Simulation summary

Formula  Space group  Case  Theory  Migration barrier for Cl by vacancies, by a learned potential [eV]
Cd2SCl2  I-42d  ion: Cl, by: vacancy  the learned potential PET-MAD (on structures that it relaxed and DFT didn't)  0.24
Hg2AsCl2  C2/m  ion: Cl, by: vacancy  the learned potential PET-MAD (on structures that it relaxed and DFT didn't)  0.04